First-principles data

formula	symmetry	functional	remark	result
(131) Ti$_2$ZnGa$_3$ surface	#65	r2SCAN meta-GGA	-	work function 4.41 eV
Sm$_3$Si$_6$N$_{11}$	#100	r2SCAN meta-GGA	4f moments left out	net magnetic moment 0.00 μB/atom